At the PET-OMat-S (machine-learned potential) level, K3RbSeTe4 (space group Imm2) (-1.5% biaxial strain in the (001) plane) shows a volume of 43.1 Å³/atom.